Simulation summary

w-AlN, substitutional Na impurity at the Al site (NaAl), charge +1, spin 3/2, about C3v symmetry, nucleus: N with 4 Al at 1.88 to 1.90 Å, 5.12 Å from the atom with the most spin, mean of 3 alike; PBEsol on HSE06 geometries; isotropic ¹⁴N hfcc 0.34 MHz; nitrogen-14 anisotropic hyperfine parameter (A∥ − a)/2 0.68 MHz; ¹⁴N nuclear quadrupole coupling constant -0.09 MHz; spin density integrated over the atom's Voronoi cell 0.038 electrons
h-BN, Mg-vacancy pair (MgB–VN), at the measured lattice, charge +1, spin 1/2, about Cs symmetry, nucleus: N with 3 B at 1.44 to 1.45 Å, 2.45 Å from the atom with the most spin, mean of 2 alike; PBEsol on HSE06 geometries; isotropic ¹⁴N hfcc 4.36 MHz; nitrogen-14 anisotropic hyperfine parameter (A∥ − a)/2 1.74 MHz; ¹⁴N nuclear quadrupole coupling constant 0.18 MHz; spin density integrated over the atom's Voronoi cell 0.029 electrons
wurtzite GaN (space group #186), Mn-H pair (Mn_{Ga}–H_{i}), charge +1, spin 2, about Cs symmetry, nucleus: N with 4 Ga at 1.98 to 2.02 Å and 1 Mn at 2.43 Å, 2.43 Å from the atom with the most spin; PBEsol on HSE06 geometries; isotropic ¹⁴N hfcc 7.64 MHz; nitrogen-14 anisotropic hyperfine parameter (A∥ − a)/2 0.97 MHz; ¹⁴N nuclear quadrupole coupling constant 0.47 MHz; spin density integrated over the atom's Voronoi cell 0.087 electrons